First-principles data

| crystal | system | theory | remark | result |
|---|---|---|---|---|
| rhombohedral yttrium oxyfluoride | Co-on-Y substitution (CoY) | DFT-r2SCAN | this charge state isn't settled | shortest Co–O bond length, q = +3 1.75 Å; magnitude of the Co displacement from its lattice site for defect charge +3 0.69 Å |
| tetragonal perovskite lead titanate | interstitial Co (Coᵢ) | DFT-HSE06 | - | shortest Co–O bond length, q = 0 2.02 Å; shortest Co–O bond length, q = -1 1.96 Å |